Computed values

Li3Bi (P63/mmc), (0001) facet, d_slab = 12.8 Å / PBE+D3(BJ) (remark: doubtful: it includes the strain energy of another functional's geometry) / surface formation energy 0.59 J m-2
MnP-type PtSi, (1 0 0) facet, d_slab = 8.4 Å / PET-OMAD-S (machine-learned potential) / surface formation energy 1.66 J m-2
CoAg2Cu (C2/m), (0 1 0) facet, d_slab = 4.0 Å / GGA-PBEsol / surface formation energy 1.44 J m-2
TiGeSi (C2/c), (0 0 1) facet, d_slab = 8.6 Å / r²SCAN / surface formation energy 1.78 J m-2